DFT results

thallium telluride (Tl₅Te₃) (I4/mcm) by r²SCAN+rVV10 => resistivity times mean free path along worst axis 58.7 ×10⁻¹⁶ Ω m²
Ti4GeSi7 (I212121) by r²SCAN => resistivity times mean free path along worst axis 15.3 ×10⁻¹⁶ Ω m²
Mg₂RhGa₆ intermetallic (P3̄m1) by r²SCAN => resistivity times mean free path along worst axis 15.4 ×10⁻¹⁶ Ω m²
NiRhSn₂ intermetallic (Pmc2₁) by r²SCAN => resistivity times mean free path along worst axis 28.0 ×10⁻¹⁶ Ω m²